With r²SCAN, we obtain for a neutral Mo monovacancy (V_Mo) (site 2 of 3) in WMo3N2 (tungsten molybdenum nitride) (#115) (supercell size: 24 atoms, reference: pure elements) a formation energy of 1.26 eV.
With PET-OMat-S (machine-learned potential), we obtain for neutral Xe at an interstitial site (Xe_i) in Sr2AuGa4Ge3 (strontium gold gallium germanide) (#115) (supercell size: 40 atoms, reference: pure elements) a formation energy of 5.14 eV.
Calculations on a neutral Pb monovacancy (V_Pb) in SrPb2O2Cl2 (#12) (supercell size: 28 atoms, reference: pure elements) with rev-vdW-DF2 (remark: doubtful: it includes the strain energy of another functional's geometry) yield a formation energy of 4.62 eV.
Calculations on a neutral Ca interstitial (Ca_i) in Ca2TiO4 (calcium titanium oxide) (#70) (supercell size: 28 atoms, reference: pure elements) with LDA (remark: doubtful: it includes the strain energy of another functional's geometry) yield a formation energy of 2.37 eV.
Calculations on a neutral Ge interstitial (Ge_i) in Ge2Si (#20) (germanium-rich, 24 atoms/cell) with BLYP (remark: doubtful: it includes the strain energy of another functional's geometry) yield a formation energy of 3.39 eV.
With rVV10, we obtain for a neutral Al interstitial in AlBrI2 (Cm) (36-atom cell, from the pure elements) a formation energy of 2.13 eV.
Calculations on a neutral Hf monovacancy (V_Hf) in NaAu3HfTe4 (sodium gold hafnium telluride) (#215) (supercell size: 36 atoms, reference: pure elements) with SCAN+rVV10 (remark: doubtful: it includes the strain energy of another functional's geometry) yield a formation energy of 4.32 eV.
With r²SCAN, we obtain for a neutral Pd-on-Ta antisite (Pd_Ta) in HfTaPd6 intermetallic (#194) (supercell size: 48 atoms, reference: pure elements) a formation energy of 0.19 eV.
Calculations on a neutral N monovacancy (V_N) (site 4 of 8) in Y3Sc2In3N8 (yttrium scandium indium nitride) (#8) (supercell size: 32 atoms, reference: pure elements) with SCAN+rVV10 (remark: doubtful: it includes the strain energy of another functional's geometry) yield a formation energy of 2.98 eV.
Calculations on neutral H at an interstitial site (H_i) in Sr3AlO (strontium aluminum oxide) (#221) (supercell size: 40 atoms, reference: pure elements) with revTPSS (remark: doubtful: it includes the strain energy of another functional's geometry) yield a formation energy of -0.69 eV.
Calculations on a neutral La-on-Ba antisite (La_Ba) in Ba2LaZrO6 (barium lanthanum zirconium oxide) (#12) (supercell size: 30 atoms, reference: pure elements) with r²SCAN yield a formation energy of -3.75 eV.
With r²SCAN, we obtain for a neutral Pb-on-Sn antisite (Pb_Sn) (site 3 of 3) in Pb4Sn3S5Se2 (#8) (supercell size: 42 atoms, reference: pure elements) a formation energy of -0.57 eV.